TM predicts that the (010) surface of InAlSe2 [P-1] (5.0 Å film) has an EA of 3.59 eV.
MACE-MPA-0 (machine-learned potential) gives N-site O (4-fold site) in Ba5NbN4F2 [Amm2] (1 of 16 replaced) a substitutional energy of -2.96 eV.
r2SCAN+rVV10+SOC predicts that Y substituting for Sc (next to 1 Fe, 6 Sc and 7 Zn) in Sc6FeZn5 [C2/m] (1 in 12) has an electronic DOS in a window of about ±0.4 eV centered on the Fermi energy of 0.614 states/eV per atom.
r2SCAN gives the (110) facet of MnFeGa [I4mm] (9.2 Å thin film) an electronic DOS in a window of about ±0.2 eV centered on the Fermi energy of 0.495 states/eV per atom, a spin polarization ratio near the Fermi energy of -25.21 % and a largest local spin magnetic moment μ_spin of 4.174 μB.
r2SCAN predicts that the (001) facet of Ti2Nb3N5 [C2/m] (19.4 Å thin film) has a surface energy of 1.89 J/m².
PBEsol gives Fe2Sn13 [P-1] a softest optical mode frequency at q = 0 (negative if unstable) of 31.09 cm⁻¹.
r2SCAN gives Te-site Sb in a sheet of ordered Hf0.5Zr0.5STe (with 12.5% antimony) a workfunction of 5.39 eV.
LDA gives a two-dimensional (2D) nanosheet of ScSe2 [P-1] (layer count 3) an E_vac − E_VBM of 6.22 eV.
PET-MAD-S 1.6 (machine-learned potential) gives TlIn3Ga4C6 [Pm] (remark: doubtful: the cell and its end members may not have kept one structure) an In3Ga5C6–Tl5In3C6 mixing energy (Pm endmembers as reference) of 29.42 meV atom⁻¹.
HSE06 predicts that Cu-site vanadium in orthorhombic copper germanium selenide (1 of 10 replaced) has a total magnetic moment per cell of 2.149 μB and a largest local spin magnetic moment μ_spin of 2.263 μB.
r2SCAN+rVV10 predicts that a neutral vacant Mn site in TiMn2O6 [P-31m] (27 atoms per supercell) (remark: not the ground state) has a total magnetic moment per cell of 11 μB and a largest local spin magnetic moment μ_spin of 2.540 μB.
HSE06 gives the (110) facet of cubic barium fluoride [Fm-3m] (6.5 Å thin film) an E_vac − E_VBM of 7.59 eV.